Compound & Theory & Remark & εs \\
\hline
tin gallium indium zinc oxide glass (Ga/(Sn+Ga+In+Zn) = 0.19, In/(Sn+Ga+In+Zn) = 0.12, Zn/(Sn+Ga+In+Zn) = 0.08) & DFT-r2SCAN & a learned potential made the glass & 15.3 \\
silicon calcium oxide glass (Ca/(Si+Ca) = 0.43) & DFT-r2SCAN & a learned potential made the glass & 7.33 \\
amorphous In77Al16Sn7 oxide & DFT-r2SCAN & a learned potential made the glass & 14.5 \\
Ge–Sb–Se–S glass (19 at.% Ge, 7 at.% Sb, 13 at.% Se and 61 at.% S) & DFT-r2SCAN & a learned potential made the glass & 7.67 \\